Calculated properties

formula	space group	method	result
ScCu4In	F-43m, No. 216	DFT (r2SCAN)	volume 14.4 A^3/atom
CrSnV3Te8	R3m, No. 160	r2SCAN+rVV10	on-site magnetic moment m_Cr 3.18 Bohr magnetons; on-site magnetic moment m_Sn 0.03 Bohr magnetons; on-site magnetic moment m_V 2.00 Bohr magnetons
Y5Ir4In	P4/mmm, No. 123	DFT (r2SCAN)	average Bader volume of Y 14.5 Å³; average Bader volume of Ir 26.8 Å³; average Bader volume of In 33.8 Å³
LaPaS3	Pnma, No. 62	DFT (r2SCAN)	volume 23.9 A^3/atom
CsHgIn2Br8	R-3	r2SCAN+rVV10	calculated Eg (direct) 0.52 eV; bandgap calculated with spin–orbit coupling (SOC) 0.40 eV
HgBeSe2	P-4m2, No. 115	DFT (r2SCAN)	average Bader volume of Hg 25.5 Å³; average Bader volume of Be 2.6 Å³; average Bader volume of Se 31.3 Å³
Sc2IrPd3Si4	P-4m2, No. 115	DFT (r2SCAN)	density of electronic states at εF 0.38 per eV per atom
Ag5Au2Te4	C2/m, No. 12	r2SCAN+rVV10	volume 25.8 A^3/atom
TbIrSi3	I4mm, No. 107	DFT (r2SCAN)	free-carrier plasma frequency 4.16 eV; square root of the mean-square Fermi velocity 6.70 ×10⁵ m/s; resistivity–mean free path product (ρλ) 20.0 ×10⁻¹⁶ Ω m²; minimum unscreened plasma frequency 4.11 eV; ωp,max 4.19 eV; ρλ along the most favorable axis 18.8 ×10⁻¹⁶ Ω m²
LaPd2Sb	R-3m	hybrid DFT (HSE06)	bandgap calculated with spin–orbit coupling (SOC) 0.00 eV
CoFe2Se4	Cm, No. 8	DFT (r2SCAN)	on-site magnetic moment m_Co 1.29 Bohr magnetons
AlAsS4	P-42c, No. 112	r2SCAN+rVV10	calculated E_gap 2.26 eV
CuC5NH5Cl3	P-1, No. 2	r2SCAN+rVV10	per-atom electron population of the occupied C(2p) states 2.6; VBM-referenced center of mass of the occupied C 2p partial DOS -5.71 eV; per-atom electron population of the occupied Cl(3p) states 5.6; VBM-referenced center of mass of the occupied Cl 3p partial DOS -2.05 eV
FeAlIrO6	P-31c, No. 163	r2SCAN+U	Vzz at the Fe nucleus -0.21 ×10²¹ V/m²; EFG asymmetry (Fe) 0.00; Vzz at the Al nucleus 0.14 ×10²¹ V/m²; EFG asymmetry (Al) 0.00; Al quadrupolar coupling constant CQ (absolute value) 0.499 MHz; frequency of the uppermost Al NQR line 0.150 MHz
BaIrZnIn2	P4/mmm	DFT (r2SCAN)	magnetization 0.027 T; degree of spin polarisation at the Fermi energy -8 %
Ba3Al2Sn4	C2/m, No. 12	DFT (r2SCAN)	ε′(633 nm) 11; imaginary part of the dielectric function at 633 nm 19